When an S atom (in C2H5S; bonded to C, and to Al of the surface; accepting 2 H bonds from O) of reacted EtSH (split into C2H5S (on Al) and H (on O)) on Al2O3(1-102) (α phase, hydroxylated, terminal OH: 4.1 nm⁻², bridging OH: 4.1 nm⁻²) (adsorbed at a surface density of 0.82 × 10¹⁴ per cm²) is calculated with HSE06 ΔSCF on r2SCAN+rVV10 geometries (remark: its lab check passed, but had no case like this; other products may be lower), the core-level S 2p3/2 binding energy (from the vacuum level of the adsorbate-free surface, calibrated to one measured line) is 166.80 eV.

We ran PBEsol on r2SCAN+rVV10 geometries on a Pca2_1 Hf0.5Zr0.5O2(001) ferroelectric capacitor with Rh(001) electrodes under short-circuit boundary conditions (monodomain ordered-alloy ferroelectric 8 cation layers thick, fcc Rh constrained to its in-plane lattice, abrupt interfaces, polarization with respect to Fm-3m fluorite) (remark: the same calculation in HSE06 missed its lab check; the electrode is strained by up to 6.2%; an electrode reconstructed) and found that its electron barrier (interface that the polarization points away from) is 1.86 eV, its electron barrier (interface that the polarization points toward) is 2.51 eV, its hole barrier (interface that the polarization points away from) is 2.18 eV and its hole barrier (interface that the polarization points toward) is 1.53 eV.

We ran PBE0-D3(BJ)/SMD//B3LYP-D4 on the acid hydrolysis of the Si–Cl bond in Si(SiH3)3–Cl (a cluster model of halogen-etched silicon) by H3O⁺ in aqueous solution (4 extra explicit H2O, [etchant] = 1 M, associative pathway) (remark: this method missed its lab check; in ωB97M-V/SMD it lies below a neighboring minimum, so is no barrier from that side; probably too high, as the hydronium must stay beside the bond) and found that its Gibbs energy of the first transition state relative to the separated reactants (Si-O forms, 25 °C) is 45.7 kJ/mol.

When an O atom (of a hydroxyl; neighbours Ga at 1.89 Å (which has 4 O), Zn at 2.02 Å (4 O), Zn at 2.20 Å (5 O); H at 1.007 Å; 1.01 Å from the defect) at interstitial H (charge +1; as a hydroxyl; nearest metals Ga at 2.4 Å, Zn at 2.5 Å, Zn at 2.5 Å, Ga at 2.6 Å and Ga at 2.8 Å) in amorphous Ga-Zn oxide (Ga:Zn = 5:1) is calculated with r2SCAN ΔSCF (remark: a learned potential made the glass; without the cell's charged background, about 0.2 eV higher per unit of positive charge), the core-level O 1s binding-energy shift (relative to its element's mean in the defect-free film) is 1.20 eV.

When the zinc–tantalum complex (Zn_Sn–Ta_Sn) in rutile SnO2 [P42/mnm, No. 136] (charge +1, spin 1, about C1 symmetry, nucleus: O with 2 Sn at 2.19 to 2.21 Å and 1 Zn at 2.22 Å, 2.88 Å from the atom with the most spin) is calculated with PBEsol on HSE06 geometries (remark: not a gapped ground state in this method), the isotropic ¹⁷O hyperfine coupling a is -10.5 MHz, the axial ¹⁷O hyperfine coupling b (A∥ = a + 2b) is -36.6 MHz, the quadrupole coupling eQVzz/h of ¹⁷O is -4.39 MHz and the net spin on the atom (in its Voronoi cell) is 0.562 electrons.

We ran HISS on a boron-site vacancy in zincblende BN (spin-polarized, total moment 2 μB at charge state -1 and 1 μB at charge state -2) and found that its mass-weighted displacement ΔQ between the charge states (-1/-2) is 0.89 amu^½ Å and its largest displacement of an atom between the charge states (-1/-2) is 0.08 Å.

When the band of the umbrella of CH3 bonded to Si (one mode per cell) at the reacting site after the step SiH3CH3(g) → SiH2CH3* + H* (at the two atoms of one dimer (bare Si and bare Si)) on clean Si0.25Ge0.75(001)-2×1 (supercell cross-section 2.5 nm²) is calculated with r2SCAN+rVV10 (remark: not checked against measurements; the product may have lower forms), the infrared intensity (per cell, field normal to the surface) is 0.3 km/mol.

When Ti(N(CH3)2)4 adsorbed on Si-terminated C54-TiSi2(111) precovered with 7.7 CH3 per nm² (cell cross-section 1.82 nm^2) is calculated with rev-vdW-DF2 (remark: the surface itself rearranges), the longest Ti-N bond length within the adsorbate is 1.94 Å and the longest C-N bond length within the adsorbate is 1.45 Å.

We ran LC-ωPBE-D3(BJ)/SMD//B3LYP-D4 on the H3PO4-mediated splitting of the Ge–O bond in the GeF3-OSi(OH)3 cluster model of germanium silicate in aqueous media (3 extra explicit H2O, [etchant] = 1 M, associative pathway) (remark: this method missed its lab check) and found that its Gibbs energy of the reactant complex relative to the separated reactants (25 °C) is 16.4 kJ/mol, its Gibbs energy of the first intermediate relative to the separated reactants (adduct, 25 °C) is 9.9 kJ/mol, its Gibbs energy of the second transition state relative to the separated reactants (H transfer, 25 °C) is 14.1 kJ/mol, its Gibbs energy of the second intermediate relative to the separated reactants (adduct, 25 °C) is -35.4 kJ/mol, its Gibbs energy of the third transition state relative to the separated reactants (Ge-O forms, 25 °C) is -12.4 kJ/mol and its Gibbs energy of the third intermediate relative to the separated reactants (adduct, 25 °C) is -51.7 kJ/mol.

We ran RPBE on Ir vacancy hopping along the symmetric Σ3 (111)[1-10] tilt boundary in CsCl-structure IrAl (remark: not checked against measurements) and found that its segregation energy from the same defect in bulk IrAl (negative if bound) is 1.22 eV.

We ran LAK on r2SCAN geometries on an O atom (bonded to 3 In and 1 Ga; 3.77 Å from the defect) at an O vacancy holding one H (charge +1; as H on metal; the missing O was bonded to 2 In and 1 Ga; nearest metals In at 1.9 Å, Ga at 2.0 Å, In at 2.5 Å, In at 3.4 Å and In at 3.4 Å) in a-InGaO (In:Ga = 2:1) (remark: such values missed their lab check; a learned potential made the glass) and found that its quadrupole coupling C_Q of ¹⁷O is -1.98 MHz.

We ran DD-r2SCAN on the silicon–niobium complex (Si_Hf–Nb_Hf) in monoclinic HfO2 (charge-state-specific ground-state geometry) (remark: the supercell may bias an open shell's anisotropy; not checked against measurements) and found that its lowest principal value of the elastic dipole (positive if it expands the crystal) (charge 0) is -19.7 eV, its middle principal value of the elastic dipole (positive if it expands the crystal) (charge 0) is 2.1 eV and its highest principal value of the elastic dipole (positive if it expands the crystal) (charge 0) is 4.5 eV.